First-principles data

Within r²SCAN, TlCu3SeS (space group C2/m) (remark: doubtful: the cell and its end members may not have kept one structure) is found to have an E_mix (ref. TlCu3Se2 and TlCu3S2, both C2/m) of 5.856 meV per atom.